{"compound": "PdNi2", "space_group": "P-3m1", "method": "PET-OMat-S (machine-learned potential)", "cell volume per atom [Å³ per atom]": 12.5}
{"compound": "O₆Pb₂SnTi", "space_group": "R3m, No. 160", "system": "neutral vacancy on the lead sublattice (V_Pb) (site 2 of 2), 30-atom cell, chemical potentials of the pure elements", "method": "SevenNet-l3i5 (machine-learned potential)", "defect formation energy [eV]": 3.52}
{"compound": "CGe₄Sn", "space_group": "Cm, No. 8", "method": "PET-OMat-S (machine-learned potential)", "θD^el [K]": 312.5}
{"compound": "Cl₃Cs₂Li (110) surface", "space_group": "Cmcm, No. 63", "system": "t_film = 12.6 Å", "method": "DFT-PBE", "conduction band minimum below the vacuum level [eV]": 1.23}
{"compound": "ClIn", "system": "(001) thin film, roughly 9 angstroms thick", "method": "DFT (LDA)", "ionization energy [eV]": 5.23}
{"compound": "Al₂As₂GaP", "space_group": "Pm, No. 6", "system": "neutral native phosphorus interstitial (Pᵢ), 24-atom cell, chemical potentials of the pure elements", "method": "r2SCAN+D3(BJ)", "remark": "doubtful: it includes the strain energy of another functional's geometry", "defect formation energy [eV]": 3.19}
{"compound": "As₂GaIn", "space_group": "Pmc2₁, No. 26", "method": "DFT-PBEsol", "theoretical bandgap [eV]": 0.00, "measured": "Ga0.5In0.5As (alloy): band gap = 0.8 eV (polycrystal, 100 K, direct, n = 5e16 to 2.5e18 cm-3, photoconductivity)"}
{"compound": "CNH₆F", "space_group": "R3m, No. 160", "system": "nanosheet, 2-layer", "method": "PBEsol+D3(BJ)", "remark": "doubtful", "ionization energy [eV]": 7.79}
{"compound": "AlAs₃Ga₂ (11-20) surface", "space_group": "P3m1, No. 156", "system": "t_film = 10.1 Å", "method": "DFT-PBEsol", "theoretical bandgap [eV]": 0.68}
{"compound": "Co2HfSi2", "space_group": "I4/mmm", "system": "(100) surface, 7.5 Å film", "method": "DFT-PBE", "surface energy per unit area [J/m²]": 2.56}
{"compound": "GeSiW", "system": "(110) thin film, approx. thickness 9 Å, C instead of the outermost Ge", "method": "DFT-PBEsol", "near-Fermi-level density of states (DOS, window half-width ≈ 0.2 eV) [states/eV per atom]": 0.555}
{"compound": "Cs2LiGaH4F2", "space_group": "C2/m", "method": "HSE06+D3(BJ)", "theoretical bandgap [eV]": 3.61}
{"compound": "FeNi", "system": "(110) thin film, approx. thickness 10 Å, Mn instead of the outermost Fe", "method": "DFT-PBEsol", "near-Fermi-level density of states (DOS, window half-width ≈ 0.2 eV) [states/eV per atom]": 0.822, "highest spin magnetic moment among all atomic sites [Bohr magnetons]": 3.708}
{"compound": "C₃Nb₄Si MAX phase", "system": "antimony substituting for silicon (Sb_Si), 25% Sb substitution", "method": "DFT-PBEsol", "cell parameter a [Å]": 3.164, "c lattice constant [Å]": 23.10, "average bond length at the dopant site (6 nearest neighbors) [Å]": 2.928, "ΔV_atom/V_atom [%]": 1.780}
{"compound": "GeN₂Zn (11-20) surface", "space_group": "P3m1, No. 156", "system": "t_film = 6.4 Å", "method": "DFT-PBEsol", "ionization energy [eV]": 5.44}
{"compound": "InSb₃Te₆", "space_group": "Pm, No. 6", "system": "nanosheet, 1 ML", "method": "PBE+D3(BJ)", "mean nearest-neighbour distance [Å]": 2.985, "vertical distance between the top and bottom atoms [Å]": 7.350, "cell parameter a [Å]": 4.250, "b-axis length [Å]": 7.296}
{"compound": "TiNbAl6", "space_group": "C2/m", "system": "Ge substituting for Al (next to 8 Al, 1 Nb and 3 Ti), 1 in 18", "method": "DFT-r2SCAN", "cell parameter a [Å]": 9.374, "b-axis length [Å]": 3.824, "c lattice constant [Å]": 7.653, "average bond length at the dopant site (12 nearest neighbors) [Å]": 2.825, "ΔV_atom/V_atom [%]": -0.376}
{"compound": "Cd₂SSe (11-20) surface", "space_group": "P3m1, No. 156", "system": "t_film = 4.3 Å", "method": "HSE06@PBE", "theoretical minimum direct band gap [eV]": 3.062}
{"compound": "C₄Hf₃Ti", "space_group": "R-3m, No. 166", "method": "SevenNet-l3i5 (machine-learned potential)", "remark": "without LO-TO splitting", "highest optical phonon frequency at Γ [cm⁻¹]": 723}
{"compound": "Mg₂N₄SiSn", "space_group": "I-4, No. 82", "system": "zinc substituting for magnesium (Zn_Mg) (site 1 of 2), 1-in-8 replacement", "method": "MACE-MPA-0 (machine-learned potential)", "ΔE_sub [eV]": 1.51}
{"compound": "BrIPb", "space_group": "R3m, No. 160", "system": "nanosheet, 2-layer", "method": "rev-vdW-DF2", "remark": "doubtful", "conduction band minimum below the vacuum level [eV]": 4.04}
{"compound": "C₃Mo₂W (11-20) surface", "space_group": "P-6m2, No. 187", "system": "t_film = 5.8 Å", "method": "DFT-r2SCAN", "WF [eV]": 4.41}
{"compound": "Br₃CuRb (010) surface", "space_group": "Pbcn, No. 60", "system": "t_film = 12.2 Å", "method": "DFT-r2SCAN", "remark": "not the ground state", "highest spin magnetic moment among all atomic sites [Bohr magnetons]": 0.503}
{"compound": "GeSi₅", "space_group": "Imm2, No. 44", "system": "neutral vacancy on the silicon sublattice (V_Si) (next to 4 Si), calculated in a cell of 30 atoms", "method": "DFT-PBEsol", "mean outward NN displacement Δr around the defect [Å]": -0.340, "maximum host-atom displacement [Å]": 0.453}